Within hybrid DFT (HSE06), a nitrogen-on-boron antisite in h-boron nitride (at the measured lattice, charge +1, spin 1/2, about D3h symmetry, nucleus: B with 3 N at 1.44 to 1.46 Å, 4.35 Å from the atom with the most spin, mean of 3 alike) (remark: in a test radical the isotropic part was over 25% off the all-electron value) is found to have a principal ¹¹B hyperfine value (smallest in size) of -0.37 MHz, a principal ¹¹B hyperfine value (middle in size) of -1.21 MHz, a principal ¹¹B hyperfine value (largest in size) of -1.49 MHz and a core-polarization part of the isotropic ¹¹B hyperfine coupling of -0.02 MHz.

one H atom on free-standing graphene with a divacancy whose 4 rim atoms are replaced by N was studied in RPBE-D3(0) on r2SCAN+rVV10 geometries (remark: barely checked against measurements), where its binding energy (at its deepest site, against the free atom, positive if bound) equals 3.74 eV, its energy relative to ½ H2 (at its deepest site) equals -1.45 eV and its energy relative to an adatom on the pristine sheet (at its deepest site) equals -2.91 eV.

An O atom (neighbours Zn at 1.86 Å (which has 4 O), Zn at 1.93 Å (4 O), In at 2.08 Å (4 O); 2.63 Å from the defect) at an O vacancy holding one H (charge -1; as H on metal; the missing O was bonded to 1 In, 1 Ga and 1 Zn; nearest metals Ga at 1.6 Å, Zn at 1.7 Å, In at 2.5 Å, Zn at 3.2 Å and Ga at 3.2 Å) in amorphous multicomponent oxide with In, Ga and Zn cations in a mole ratio of 1:2:1 was studied in DFT (r2SCAN) (remark: not checked against measurements; a learned potential made the glass; metals trap two of the electrons, and in HSE06 such forms are almost never as stable as charge +1; without the cell's charged background, about 0.2 eV higher per unit of positive charge; with the core hole its sign may differ), where its initial-state O 1s binding-energy shift (relative to its element's mean in the defect-free film) equals -0.35 eV and its initial-state O 1s binding-energy shift (relative to the same atom without the defect) equals -0.91 eV.

InP (F-43m) with Al replacing 3.12% of the In atoms (6.1×10²⁰ cm⁻³) (ordered doping with neutral centers, lattice parameters constrained to undoped r2SCAN+rVV10 values, excluding spin-orbit coupling) was studied in DFT (r2SCAN) (remark: not checked against measurements), where its shift of the valence band edge on doping (aligned at the host's cores) equals -0.021 eV, its spectral weight kept by the valence band edge equals 98 %, its share of the valence band edge on Al equals 0.3 %, its shift of the conduction band edge on doping (aligned at the host's cores) equals 0.010 eV, its spectral weight kept by the conduction band edge equals 100 % and its share of the conduction band edge on Al equals 0.8 %.

Within hybrid DFT (HSE06), vanadium on the gallium site in zinc-blende gallium antimonide (charge-state-specific ground-state geometry) (remark: not checked against measurements) is found to have a relaxation volume (charge -1, Fermi level at the valence band top) of 5.3 Å³, a relaxation volume (charge -1, Fermi level at the conduction band bottom) of -19.2 Å³, a slope of the formation energy with tensile biaxial strain in the (001) plane (charge -1, Fermi level at the valence band top) of -20 meV/%, a slope of the formation energy with tensile strain under uniaxial stress along [110] (charge -1, Fermi level at the valence band top, minimum over orientations) of -24 meV/% and a slope of the formation energy with tensile strain under uniaxial stress along [110] (charge -1, Fermi level at the valence band top, maximum over orientations) of 4 meV/%.

Within DD-r2SCAN, chromium on the boron site in cubic boron arsenide (net magnetization 3 μB (q = 0), 4 μB (q = -1)) (remark: from an extrapolated curve; such barriers missed their lab check, and real ones can be far lower) is found to have a classical capture barrier from the configuration-coordinate curves (electron capture at charge 0) of 0.69 eV and a classical capture barrier from the configuration-coordinate curves (hole capture at charge -1) of 2.00 eV.

Within r2SCAN+rVV10, the reaction Si-O + HCl → Si-Cl + H-O of one molecule with one Si-O bond in a-SiO_x with x = 1.75 (simulation cell: Si40O70) (for a single 1.65 Å bond selected for its low transition-state energy, attacked Si coordinated by 3 O and 1 Si, leaving O by 2 Si, Si–O–Si angle 146°) (remark: barely checked against measurements; the glass is a bond-switching model; probably about 0.2 eV too low, to judge by coupled cluster on molecules) is found to have a transition-state energy (relative to the free gas and the empty glass) of 0.79 eV and an activation barrier (from the molecule's lowest state beside the bond) of 1.29 eV.

the gas-phase reaction Ga(C2H5)2Cl + HCl → Ga(C2H5)Cl2 + C2H6 was studied in ωB97X-D3(BJ), where its activation entropy at 298 K and 1 bar (from separated reactants, singlet path) equals -142.1 J/(mol K) and its zero-point contribution to the activation enthalpy (from separated reactants, singlet path) equals 0.6 kJ/mol.